Calculated properties

Cd41 Hg5 Te1 [P3, #143] by r²SCAN+rVV10 -> mass density 9.08 g/cc, energy relative to the most stable decomposition products 21 meV atom⁻¹, E_coh 1.30 eV atom⁻¹, total DOS at the Fermi energy 0.23 per eV per atom
Cu2 Nb3 Tl2 [P4/mmm, #123] by r²SCAN+U -> mass density 10.00 g/cc, total DOS at the Fermi energy 0.55 per eV per atom
Ba3Nb2O7 [I4/mmm] by r2SCAN meta-GGA -> mass density 6.50 g/cc, E_coh 6.31 eV atom⁻¹, total DOS at the Fermi energy 0.23 per eV per atom
Ge15 Mg20 Sr4 [P4/m, #83] by r2SCAN meta-GGA -> mass density 3.55 g/cc, E_coh 2.95 eV atom⁻¹, total DOS at the Fermi energy 0.241 per eV per atom
Au1 C1 Nb2 [P63/mmc, #194] by r2SCAN meta-GGA -> mass density 10.94 g/cc, energy relative to the most stable decomposition products -2 meV atom⁻¹, E_coh 6.45 eV atom⁻¹, total DOS at the Fermi energy 0.51 per eV per atom
Ni1 Si1 Zr1 [Pnma, #62] by r2SCAN meta-GGA -> mass density 6.63 g/cc, energy relative to the most stable decomposition products -36 meV atom⁻¹, E_coh 5.94 eV atom⁻¹, total DOS at the Fermi energy 0.16 per eV per atom
Al3 Nb1 O12 P2 [P2/c, #13], ISPIN = 1 by r2SCAN meta-GGA -> mass density 2.85 g/cc, E_coh 6.11 eV atom⁻¹
Sb1 Tc1 Ti1 [F-43m, #216] by r2SCAN meta-GGA -> mass density 7.49 g/cc, energy relative to the most stable decomposition products 299 meV atom⁻¹, E_coh 4.66 eV atom⁻¹, total DOS at the Fermi energy 1.07 per eV per atom
Al4 Cu1 Li2 Si2 [I4/mmm, #139] by r2SCAN meta-GGA -> mass density 2.63 g/cc, E_coh 3.61 eV atom⁻¹, total DOS at the Fermi energy 0.151 per eV per atom
Au1 Rh1 S2 [P63/mmc, #194] by r²SCAN+rVV10 -> mass density 8.07 g/cc, energy relative to the most stable decomposition products -40 meV atom⁻¹, E_coh 4.43 eV atom⁻¹
LiCuAl2Se4 [P2221] by r²SCAN+rVV10 -> mass density 4.16 g/cc, energy relative to the most stable decomposition products 5 meV atom⁻¹, E_coh 3.99 eV atom⁻¹
Ga3 Ir1 Ta6 [Amm2, #38] by r2SCAN meta-GGA -> mass density 14.77 g/cc, energy relative to the most stable decomposition products 136 meV atom⁻¹, E_coh 6.64 eV atom⁻¹, total DOS at the Fermi energy 0.56 per eV per atom
Li4MgGe2Se7 [Cc] by r2SCAN meta-GGA -> mass density 3.70 g/cc, energy relative to the most stable decomposition products -5 meV atom⁻¹, E_coh 3.39 eV atom⁻¹
As7 Ga32 Ir1 P24 [P-43m, #215] by r²SCANh -> mass density 4.62 g/cc, energy relative to the most stable decomposition products 49 meV atom⁻¹
F5 Mo1 O1 Te2 [P-1, #2] by r²SCAN+rVV10 -> mass density 4.52 g/cc, energy relative to the most stable decomposition products 48 meV atom⁻¹, E_coh 4.07 eV atom⁻¹
ordered Ge0.375Si0.625 [P-3m1, #164] by r²SCAN+rVV10 -> mass density 3.55 g/cc, energy relative to the most stable decomposition products 25 meV atom⁻¹, E_coh 4.51 eV atom⁻¹